Simulation summary

Q: What does PBEsol ΔSCF on r2SCAN+rVV10 geometries give for a C atom (bonded to H and 2 O) of intact adsorbed HCOOH on pristine surface of amorphous InGaZnO$_4$ (coverage 0.86 per nm²) (remark: not checked against measurements; one small patch, and a learned potential made the glass; at best metastable, as a reacted form is lower; less sure, as electrons probably drifted into a level that the hole pulls down)?
A: The core-level C 1s binding-energy shift (relative to C bonded to H and 2 O in gaseous HCOOH) is -0.75 eV.

Q: What does HSE06 ΔSCF on r2SCAN+rVV10 geometries give for an N atom (bonded to H, N and C; donating an H bond to O) of intact adsorbed benzotriazole on ($\bar{1}$11)-oriented monoclinic HfO$_2$ after surface hydroxylation (2.3 × 10¹⁴ terminal and 2.3 × 10¹⁴ bridging OH groups/cm²) (coverage 0.76 per nm²) (remark: not checked against measurements)?
A: The core-level N 1s binding-energy shift (relative to N bonded to H, C and N in gaseous benzotriazole) is -1.03 eV.

Q: What does DFT-PBEsol give for polar Pca2₁ HfO$_2$ with cation-site fractions of 3.12% Sc and 3.12% Ta (stress-free, one quasi-random Hf30ScTaO64 cell, uniform polarization reversal with oxygen crossing the cation planes, through Pbcm) (remark: not checked against measurements)?
A: The switching barrier is 168.4 meV per formula unit, the energy of the reversed state relative to the start, with the dopants left in place is -0.1 meV per formula unit and the spontaneous polarization (half the charge switched along c) is 67.9 μC/cm².

Q: What does PBEsol on r2SCAN+rVV10 geometries give for perovskite KTaO3 ((001) film at 0% biaxial strain, space group Pm-3m, pseudocubic axes a ≤ b) (remark: not checked against measurements)?
A: The mean Born effective charge of K along a is 1.15 e, the mean Born effective charge of K along b is 1.15 e, the mean Born effective charge of K along c is 1.15 e, the mean Born effective charge of Ta along a is 8.75 e, the mean Born effective charge of Ta along b is 8.75 e and the mean Born effective charge of Ta along c is 8.75 e.